orthorhombic NbV<sub>3</sub>Mn<sub>4</sub> (space group Pmmm) by r²SCAN -> niobium 4d density of states at the Fermi energy per eV per niobium atom 0.67, vanadium 3d density of states at the Fermi energy per eV per vanadium atom 0.44, manganese 3d density of states at the Fermi energy per eV per manganese atom 0.43
Sc2CSe (space group P63/mmc) by r²SCAN -> 3d orbital population per Sc atom (occupied states) 1.7, 2p orbital population per C atom (occupied states) 3.6, occupied C 2p band centre relative to E<sub>F</sub> -1.83 eV, 4p orbital population per Se atom (occupied states) 4.8, occupied Se 4p band centre relative to E<sub>F</sub> -3.59 eV
monoclinic MgAg<sub>6</sub>In<sub>5</sub> (space group C2/m) by r²SCAN -> real dielectric function ε<sub>1</sub>(633 nm) -24, imaginary part of the dielectric function at 633 nm 15
monoclinic Ba<sub>4</sub>Au<sub>3</sub> (space group C2/m) by r²SCAN -> imaginary part of the interband dielectric function at 3 eV 1.1, imaginary part of the interband dielectric function at 5 eV 4.2
orthorhombic Ba<sub>2</sub>SrF<sub>6</sub> (space group Immm) by r²SCAN -> elastic constant C<sub>11</sub> 100 GPa, elastic constant C<sub>12</sub> 46.6 GPa, elastic constant C<sub>13</sub> 45.3 GPa, elastic constant C<sub>22</sub> 105 GPa, elastic constant C<sub>23</sub> 46.5 GPa, elastic constant C<sub>33</sub> 102 GPa
orthorhombic K<sub>8</sub>Sb<sub>2</sub>Se (space group Immm) by r2SCAN+rVV10 -> electron effective mass 0.22 m_0
Ca5Zn2 (space group C2/c) by r²SCAN -> μ<sub>0M</sub> 0.005 T, spin polarization ratio at the Fermi level -5 %
orthorhombic Ca<sub>2</sub>Pt<sub>3</sub>Ge<sub>4</sub> (space group Cmce) by r²SCAN -> free-carrier plasma frequency 3.61 eV, square root of the mean-square Fermi velocity 4.76 ×10⁵ m/s, ρ·λ 20.2 ×10⁻¹⁶ Ω m², ħω_p,min 3.38 eV, ħω_p (max) 3.88 eV, ρλ along the most favorable axis 17.8 ×10⁻¹⁶ Ω m²
MgV4O8F4 (space group P1) by r2SCAN+U -> elastic constant C<sub>45</sub> 0.8 GPa, elastic constant C<sub>46</sub> 0.7 GPa, elastic constant C<sub>56</sub> 11.3 GPa
YSc2Pt3 (space group P4/mmm) by r²SCAN -> CIELAB lightness L* 78, CIE a* -5, b* value 24, CIELAB chroma C* 25
orthorhombic RbTmHgTe<sub>3</sub> (space group Cmcm) by r2SCAN+rVV10 -> conduction-band effective mass along a 0.19 m_0, effective electron mass in the c direction 0.45 m_0, electron effective mass along b 0.92 m_0
C8H7ClO2S (space group P21/c) by r2SCAN+rVV10 -> m*<sub>DOS</sub> (electrons) 1.9 m_0, conduction-band effective DOS at 300 K 6.6e+19 cm⁻³, energy separation between the two lowest conduction bands 0.00 eV, m<sub>h</sub> 12 m_0, density of states effective mass of holes 11 m_0, valence-band effective DOS at 300 K 8.7e+20 cm⁻³
monoclinic CsAuBr4 (space group P2_1/c) by r2SCAN+rVV10 -> average net Bader charge per Cs atom 0.85 e, average net Bader charge per Au atom 0.53 e, average net Bader charge per Br atom -0.34 e
NaLuSiO4 (space group Pnma) by r2SCAN shifted to the HSE06 gap -> refractive index at 589 nm for light polarized along a 1.71, n (E ∥ b, λ = 589 nm) 1.70, refractive index along the c axis at 589 nm 1.68
tetragonal Ti<sub>2</sub>FeCoIr<sub>2</sub>In<sub>2</sub> (space group P-4m2) by r²SCAN -> 3d orbital population per Ti atom (occupied states) 2.8, occupied Ti 3d band centre relative to E<sub>F</sub> -2.19 eV, 3d orbital population per Fe atom (occupied states) 6.8, occupied Fe 3d band centre relative to E<sub>F</sub> -2.21 eV, 3d orbital population per Co atom (occupied states) 7.8, occupied Co 3d band centre relative to E<sub>F</sub> -2.12 eV
trigonal SrIn<sub>6</sub>Sn<sub>2</sub> (space group P-3m1) by r²SCAN -> average volume of strontium atoms by Bader partitioning 20.8 Å³, average volume of indium atoms by Bader partitioning 27.0 Å³, average volume of tin atoms by Bader partitioning 33.2 Å³
orthorhombic K<sub>3</sub>Au<sub>5</sub>Tl (space group Imma) by r²SCAN -> 3p orbital population per K atom (occupied states) 6.0, occupied K 3p band centre relative to E<sub>F</sub> -15.10 eV, 5d orbital population per Au atom (occupied states) 9.8, occupied Au 5d band centre relative to E<sub>F</sub> -4.17 eV, 6s orbital population per Tl atom (occupied states) 1.5, occupied Tl 6s band centre relative to E<sub>F</sub> -6.45 eV
BaCu2Sb2 (space group I4/mmm) by r²SCAN -> real dielectric function ε<sub>1</sub>(633 nm) 2.4, imaginary part of the dielectric function at 633 nm 15
monoclinic MnPd<sub>8</sub>Pt<sub>2</sub> (space group C2/m) by r²SCAN -> logarithmic volume derivative of the magnetic moment 1.19, bulk modulus of elasticity 189 GPa
tetragonal VCrCo (space group P4/nmm) by r²SCAN -> 3d orbital population per V atom (occupied states) 3.9, occupied V 3d band centre relative to E<sub>F</sub> -2.43 eV, 3d orbital population per Cr atom (occupied states) 5.1, occupied Cr 3d band centre relative to E<sub>F</sub> -2.40 eV, 3d orbital population per Co atom (occupied states) 7.7, occupied Co 3d band centre relative to E<sub>F</sub> -3.16 eV
cubic ScMgPdAg (space group F-43m) by r²SCAN -> imaginary part of the interband dielectric function at 0.5 eV 112, imaginary part of the interband dielectric function at 0.75 eV 26, imaginary part of the interband dielectric function at 1 eV 9.5, imaginary part of the interband dielectric function at 1.25 eV 5.3, imaginary part of the interband dielectric function at 1.5 eV 4.1, imaginary part of the interband dielectric function at 2 eV 6.0
hexagonal Ca<sub>3</sub>AgAl<sub>3</sub>Sn<sub>2</sub> (space group P-62m) by r²SCAN -> resistivity–mean free path product along the worst axis 37.2 ×10⁻¹⁶ Ω m²
Li2P2Se6 (space group C2/m) by r²SCAN -> electric field gradient (EFG) V<sub>zz</sub> at lithium nuclei 0.147 ×10²¹ V/m², EFG asymmetry (Li) 0.20, magnitude of e²qQ/h at the Li site 0.142 MHz, maximum lithium nuclear quadrupole resonance (NQR) frequency 0.072 MHz, electric field gradient (EFG) V<sub>zz</sub> at phosphorus nuclei -3.27 ×10²¹ V/m², EFG asymmetry (P) 0.64
TiV5 (space group P-1) by r²SCAN -> average net Bader charge per Ti atom 0.86 e, average net Bader charge per V atom -0.17 e